Compound, Space group, Case, Method, Remark, Work function [eV]
(100) orthorhombic BaCoO3 surface, Cmcm, 5.7 Å thick layer, vdW-DF-C09, doubtful, 3.02
rhombohedral Zr3TaSe8, R-3m, "ultrathin sheet, 2 monolayers", HISS, -, 5.08